We ran HSE12 on CdPb2Sn2Te5 [Imm2] and found that its average volume per atom is 32.2 Å³ per atom.
We ran PET-OMat-S (machine-learned potential) on MgCu₂GeTe₄ [I-42m, tetragonal] (under an applied pressure of 4 GPa) and found that its average volume per atom is 27.1 Å³ per atom.
When Mn3ZnC [Pm-3m] (+1.2% biaxial strain in the (110) plane) is calculated with HSE06, the average volume per atom is 13.7 Å³ per atom.
When Al₂PSb [R3m, rhombohedral] (under uniaxial strain of +1.5% in the [0001] direction) is calculated with optB88-vdW, the average volume per atom is 25.4 Å³ per atom.
We ran r2SCAN on K₂Ba₂BiSb [P-4m2, tetragonal] (SL with (m, n) = (1, 1)) and found that its average volume per atom is 47.8 Å³ per atom.
When Be₂SnZn₂Se₅ [Imm2, orthorhombic] is calculated with HSE06, the average volume per atom is 22.3 Å³ per atom.
When NaIrSSe [R3m, rhombohedral] is calculated with LDA, the average volume per atom is 18.6 Å³ per atom.
We ran PBEsol on Hg2Zn3SSe4 [R3m] and found that its average volume per atom is 24.1 Å³ per atom.
When ZrMoPt₄ [Pmmm, orthorhombic] is calculated with HISS, the average volume per atom is 15.7 Å³ per atom.
When PtRh2 [Cmcm] is calculated with PET-OMAD-S (machine-learned potential), the average volume per atom is 14.0 Å³ per atom.
When Ag₅Ge [Amm2, orthorhombic] is calculated with r2SCAN, the average volume per atom is 17.3 Å³ per atom.
We ran optB88-vdW on PdSnBi2 [Cmmm] and found that its average volume per atom is 28.0 Å³ per atom.
When BaSrCuO2Se [I4/mmm] (+0.5% biaxial strain in the (001) plane) is calculated with r2SCAN, the average volume per atom is 19.2 Å³ per atom.
We ran HSE06 on AgSn₂ [Pnnm, orthorhombic] and found that its average volume per atom is 25.6 Å³ per atom.
We ran PET-MAD-S 1.6 (machine-learned potential) on Ca4GaP [P4/mmm] and found that its average volume per atom is 29.6 Å³ per atom.
We ran PET-OMAD-S (machine-learned potential) on HgGa₄P₄S [R3m, rhombohedral] and found that its average volume per atom is 20.9 Å³ per atom.